Computed values

Sc3GeN2 in P63/mmc, point defect As_N, substituted fraction x = 1/12
functional: LDA
remark: doubtful: it includes the strain energy of another functional's geometry
ΔE_sub: 4.07 eV